The band of the symmetric C-H stretch of CH3 bonded to Si (3 modes per cell) at the reacting site before the step O-SiMe3* + ZrCl4 → O-ZrCl3* + SiMe3Cl (earlier: SiMe3(NMe2) binds at O-H and loses NMe2 as HNMe2) on SiO2(101) (α-cristobalite, 4.9 single silanols/nm²) (in-plane cell area of 1.6 nm²) was studied in DFT-PBEsol (remark: not checked against measurements; rough, from few k-points), where its integrated IR absorption intensity per cell, summed over both in-plane polarisations equals 6.9 km/mol.